Calculated properties

At the r2SCAN level, an H atom (of a hydroxyl; nearest O at 0.967 and 2.27 Å; its O has Zn at 1.96 Å (which has 5 O), In at 2.12 Å (4 O)) at interstitial H (charge -1; as a hydroxyl; nearest metals Zn at 2.4 Å, Ga at 2.5 Å, In at 2.5 Å, In at 2.8 Å and Ga at 3.2 Å) in a-InGaZnO$_4$ at a low density of 5.53 g/cm³ (remark: such values missed their lab check, which had only other elements; a learned potential made the glass; metals trap two of the electrons, and in HSE06 such forms are almost never as stable as charge +1; includes a lasting rearrangement of the glass) shows a quadrupolar coupling C_Q(²H) of 0.295 MHz and a quadrupolar asymmetry parameter η$_Q$ of 0.03.

According to HSE06 on r²SCAN geometries, an H atom (of a hydroxyl; nearest O at 1.013 and 1.58 Å; its O has In at 2.08 Å (which has 5 O), In at 2.10 Å (6 O)) at interstitial H (charge -1; as a hydroxyl; nearest metals In at 2.6 Å, In at 2.7 Å, In at 2.8 Å, In at 2.8 Å and Zn at 3.1 Å) in amorphous In-Ga-Zn-O (In:Ga:Zn = 4:2:3) (remark: such values missed their lab check, which had only other elements; a learned potential made the glass; it may ionize in a larger cell; metals trap two of the electrons, and in HSE06 such forms are almost never as stable as charge +1; includes a lasting rearrangement of the glass) has a quadrupolar coupling C_Q(²H) of 0.163 MHz and a quadrupolar asymmetry parameter η$_Q$ of 0.14.

At the LAK on r²SCAN geometries level, an H atom (neighbours Ga at 1.66 Å (which has 4 O), In at 1.92 Å (5 O); nearest O at 2.50 and 2.65 Å; H at 2.29 Å) at an O vacancy holding two H (charge 0; as two H on metals; the missing O was bonded to 3 In and 1 Ga; nearest metals Ga at 1.8 Å, In at 2.3 Å, In at 2.7 Å, In at 2.7 Å and In at 3.4 Å) in amorphous In-Ga-Zn oxide (In:Ga:Zn = 3:1:1) (remark: such values missed their lab check, which had only other elements; a learned potential made the glass) shows a quadrupolar coupling C_Q(²H) of 0.076 MHz and a quadrupolar asymmetry parameter η$_Q$ of 0.13.

According to LAK on r²SCAN geometries, an H atom (of a hydroxyl; nearest O at 0.982 and 1.83 Å; its O has In at 2.15 Å (which has 5 O), In at 2.19 Å (5 O)) at interstitial H (charge -1; as a hydroxyl; nearest metals In at 2.7 Å, In at 2.7 Å, In at 2.7 Å, Ga at 2.8 Å and In at 3.2 Å) in amorphous In-Ga oxide (In:Ga = 3:1) (remark: such values missed their lab check, which had only other elements; a learned potential made the glass; metals trap two of the electrons, and in HSE06 such forms are almost never as stable as charge +1; includes a lasting rearrangement of the glass) has a quadrupolar coupling C_Q(²H) of 0.240 MHz and a quadrupolar asymmetry parameter η$_Q$ of 0.05.

According to r2SCAN, an H atom (of a hydroxyl; nearest O at 0.977 and 2.16 Å; its O has In at 2.20 Å (which has 5 O), Zn at 2.27 Å (4 O), In at 2.49 Å (6 O)) at interstitial H (charge +1; as a hydroxyl; nearest metals Zn at 2.6 Å, In at 2.6 Å, In at 2.6 Å, Zn at 3.0 Å and Ga at 3.0 Å) in amorphous In-Ga-Zn-O (In:Ga:Zn = 2:1:1) (remark: such values missed their lab check, which had only other elements; a learned potential made the glass) has a quadrupolar coupling C_Q(²H) of 0.267 MHz and a quadrupolar asymmetry parameter η$_Q$ of 0.08.